Within r²SCAN+rVV10, the (101) surface of Nb4CoAs (space group P4/mcc) (7.8 Å film) is found to have a surface energy of 2.48 J/m².
the (010) monoclinic In$_5$As$_2$Sb$_3$ surface (space group Cm) (4.5 Å film) was studied in LDA, where its electron affinity equals 3.90 eV.
the (100) orthorhombic intermetallic Hf$_3$Zr$_2$Mn surface (space group Cmmm) (4.9 Å film) was studied in PBEsol, where its density of states within about 0.2 eV of the Fermi level equals 1.230 states/eV per atom.
Within r2SCAN, the (001) orthorhombic intermetallic Ti$_6$AuGa$_5$ surface (space group Immm) (5.9 Å film) is found to have a work function of 4.04 eV.
Experimentally, undoped Mg3V2O8 (Cmce) has an optical gap of 3.85 eV (fundamental absorption boundary, optical absorption). Within BEEF-vdW, tin on the vanadium site ($\mathrm{Sn_{V}}$) in orthorhombic magnesium vanadium oxide Mg$_3$V$_2$O$_8$ (space group Cmce) (1 in 4) is found to have a computed widest gap near the Fermi level of 2.918 eV and a computed gap between filled and empty levels of 0.000 eV.
A neutral tungsten vacancy ($\mathrm{V_{W}}$) (site 1 of 2) in orthorhombic tungsten molybdenum silicide W$_4$MoSi$_{10}$ (space group Immm) (30-atom cell) was studied in PBEsol, where its density of states within about 0.4 eV of the Fermi level equals 0.168 states/eV per atom.
Within vdW-DF-cx, iodine on the chlorine site ($\mathrm{I_{Cl}}$) (next to 5 Ag and 1 Na) in tetragonal sodium silver chloride NaAg$_2$Cl$_3$ (space group I4/mmm) (1 in 15) (remark: doubtful: it includes the strain energy of another functional's geometry) is found to have a substitution energy of 0.39 eV.
When undoped Gd2O3 (Ia-3) is measured, the band gap is 5.2 eV. Within PBEsol, titanium on the gadolinium site ($\mathrm{Ti_{Gd}}$) in hexagonal Gd$_2$O$_3$ (1 in 12) is found to have a computed widest gap near the Fermi level of 2.990 eV and a computed gap between filled and empty levels of 0.000 eV.